{"compound": "N3≡Ga• dangling bond near the SiO2/GaN polar-face interfaces", "system": "0.7 Å into the GaN from interface 1, the Ga face, (0001), of GaN against SiO2, total charge 0, reaction: Ga• + H2 → Ga-H + H", "method": "HISS", "remark": "one path at one site in one model; the released atom ends up bonded, not free; an end point may not be fully relaxed; not checked against measurements", "energy of the reaction-path starting point relative to the neutral dangling bond and H2 at infinite separation [eV]": 0.03, "relative energy of the transition state (zero: separated neutral dangling bond and H2 gas molecule) [eV]": 0.94, "energy change from the isolated neutral dangling bond and gaseous H2 to the final state [eV]": 0.48, "reaction energy at infinite separation of reactants and products [eV]": 1.10}
{"compound": "a Si dangling bond (backed by three O) near the interface of SiO2 on Si(110)", "system": "4.3 Å into the amorphous SiO2 from interface 2, total charge 0, reaction: Si• + H2 → Si-H + H", "method": "LC-ωPBE", "remark": "one path at one site in one model; the reactants have a lower arrangement; the same calculation in HSE06 missed its lab check", "energy of the reaction-path starting point relative to the neutral dangling bond and H2 at infinite separation [eV]": 0.39}
{"compound": "SiO2 on Si0.75Ge0.25(110) with the in-plane lattice parameter of the Si0.75Ge0.25 fixed to that of Si", "system": "Si dangling bond (backed by three Si, a centre of the Pb family) near the interface, 0.9 Å into the Si0.75Ge0.25 from interface 1, total charge 0, reaction: Si• + H2 → Si-H + H", "method": "DFT-r2SCAN", "remark": "one path at one site in one model; the released atom ends up bonded, not free; the reactants have a lower arrangement; the same calculation in HSE06 missed its lab check", "energy of the reaction-path starting point relative to the neutral dangling bond and H2 at infinite separation [eV]": 0.24}
{"compound": "near-interface Si dangling bond backed by three C, SiO2 on 4H-SiC(11-20)", "system": "0.8 Å into the 4H-SiC from interface 1, total charge 0, reaction: Si• + H2 → Si-H + H", "method": "RPBE", "remark": "one path at one site in one model; the same calculation in HSE06 missed its lab check", "energy of the reaction-path starting point relative to the neutral dangling bond and H2 at infinite separation [eV]": 0.37, "relative energy of the transition state (zero: separated neutral dangling bond and H2 gas molecule) [eV]": 1.15, "reaction energy at infinite separation of reactants and products [eV]": 0.92}
{"compound": "Ga3≡N• dangling bond near the SiO2/polar Al0.25Ga0.75N interfaces", "system": "1.0 Å into the Al0.25Ga0.75N from interface 2, the N face, (000-1), of Al0.25Ga0.75N against SiO2, total charge 0, reaction: N• + H2 → N-H + H", "method": "LC-ωPBE", "remark": "one path at one site in one model; not checked against measurements", "energy of the reaction-path starting point relative to the neutral dangling bond and H2 at infinite separation [eV]": 0.80, "relative energy of the transition state (zero: separated neutral dangling bond and H2 gas molecule) [eV]": 1.29, "energy change from the isolated neutral dangling bond and gaseous H2 to the final state [eV]": 0.12, "reaction energy at infinite separation of reactants and products [eV]": -0.21}
{"compound": "N dangling bond (backed by three Ga) near the interface of Al2O3 on GaN(0001)", "system": "1.1 Å into the GaN from interface 2, the N face, (000-1), of GaN against Al2O3, total charge 0, reaction: among the atoms of N• + H2, a step that breaks N-H and forms N-H", "method": "LC-ωPBE", "remark": "one path at one site in one model; the dangling bond's spin starts on another atom; not checked against measurements", "energy of the reaction-path starting point relative to the neutral dangling bond and H2 at infinite separation [eV]": 0.20, "energy change from the isolated neutral dangling bond and gaseous H2 to the final state [eV]": 0.20, "reaction energy at infinite separation of reactants and products [eV]": -0.38}
{"compound": "N DB with two Si back bonds near the Si3N4/GaN interfaces on the polar faces", "system": "2.7 Å into the amorphous Si3N4 from interface 1, the Ga face, (0001), of GaN against Si3N4, total charge 0, reaction: N• + H2 → N-H + H", "method": "HISS", "remark": "one path at one site in one model; the bonds that change differ from those named; the released atom ends up bonded, not free; not checked against measurements", "energy of the reaction-path starting point relative to the neutral dangling bond and H2 at infinite separation [eV]": 0.92, "relative energy of the transition state (zero: separated neutral dangling bond and H2 gas molecule) [eV]": 1.60, "energy change from the isolated neutral dangling bond and gaseous H2 to the final state [eV]": -0.68, "reaction energy at infinite separation of reactants and products [eV]": -0.31}
{"compound": "threefold-coordinated Ge atom with one dangling bond and three Ge neighbours, near the interface between SiO2 and Ge(001)", "system": "0.7 Å into the Ge from interface 1, total charge 0, reaction: Ge• + H2 → Ge-H + H", "method": "r²SCAN+rVV10", "remark": "one path at one site in one model; not checked against measurements", "energy of the reaction-path starting point relative to the neutral dangling bond and H2 at infinite separation [eV]": -0.15, "relative energy of the transition state (zero: separated neutral dangling bond and H2 gas molecule) [eV]": 1.39, "energy change from the isolated neutral dangling bond and gaseous H2 to the final state [eV]": 1.34, "reaction energy at infinite separation of reactants and products [eV]": 1.51}
{"compound": "near-interface C dangling bond backed by three Si, Al2O3 on 4H-SiC(0001)", "system": "0.9 Å into the 4H-SiC from interface 2, the C face, (000-1), of 4H-SiC against Al2O3, total charge 0, reaction: C• + H2 → C-H + H", "method": "HISS", "remark": "one path at one site in one model; the released atom ends up bonded, not free; the same calculation in HSE06 missed its lab check", "energy of the reaction-path starting point relative to the neutral dangling bond and H2 at infinite separation [eV]": 0.89, "relative energy of the transition state (zero: separated neutral dangling bond and H2 gas molecule) [eV]": 0.99, "reaction energy at infinite separation of reactants and products [eV]": 0.22}
{"compound": "Si2N2O on (001) silicon", "system": "Si dangling bond (backed by three Si, a centre of the Pb family) near the interface, 0.8 Å into the Si from interface 1, total charge 0, reaction: Si• + H2 → Si-H + H", "method": "HISS", "remark": "one path at one site in one model; the released atom ends up bonded, not free; an end point may not be fully relaxed; the same calculation in HSE06 missed its lab check", "energy of the reaction-path starting point relative to the neutral dangling bond and H2 at infinite separation [eV]": 0.38, "relative energy of the transition state (zero: separated neutral dangling bond and H2 gas molecule) [eV]": 1.31, "reaction energy at infinite separation of reactants and products [eV]": 1.21}
{"compound": "a Si dangling bond (backed by two Si and one O) near the interface of HfO2/nitrided SiO2 on Si(001)", "system": "0.4 Å into the Si from interface 1, the upper (001) face of Si against SiO2, total charge 0, reaction: Si• + H2 → Si-H + H", "method": "r²SCAN+rVV10", "remark": "one path at one site in one model; the released atom ends up bonded, not free; the same calculation in HSE06 missed its lab check", "energy of the reaction-path starting point relative to the neutral dangling bond and H2 at infinite separation [eV]": -0.04, "relative energy of the transition state (zero: separated neutral dangling bond and H2 gas molecule) [eV]": 0.79, "reaction energy at infinite separation of reactants and products [eV]": 1.00}
{"compound": "a Ge dangling bond (backed by three Ge) near the interface of GeO2 on Ge(001) (model 2)", "system": "2.3 Å into the Ge from interface 1, total charge 0, reaction: Ge• + H2 → Ge-H + H", "method": "LC-ωPBE", "remark": "one path at one site in one model; the released atom ends up bonded, not free; not checked against measurements", "energy of the reaction-path starting point relative to the neutral dangling bond and H2 at infinite separation [eV]": 0.12, "relative energy of the transition state (zero: separated neutral dangling bond and H2 gas molecule) [eV]": 1.41, "reaction energy at infinite separation of reactants and products [eV]": 1.18}